orthorhombic HfO2 (space group Pca21), (Y_{Hf}–F_{O}) defect complex | hybrid DFT (HSE06) | metastable transition level above valence band (0/-1) 5.77 eV | metastable transition level below conduction band (0/-1) 0.32 eV | metastable transition level above valence band (-1/-2) 5.50 eV | metastable transition level below conduction band (-1/-2) 0.59 eV